Formula; Space group; Method; Zr 4d orbital occupancy per atom; Ge 4s orbital occupancy per atom; Centre of gravity of the occupied Ge 4s states with respect to the top of the valence band [eV]; Ge 4p orbital occupancy per atom; S 3p orbital occupancy per atom; Centre of gravity of the occupied S 3p states with respect to the top of the valence band [eV]
Ge1 S5 Sr2 Zr1; No. 36; r2SCAN meta-GGA; 2.6; 1.9; -6.82; 1.8; 4.9; -3.18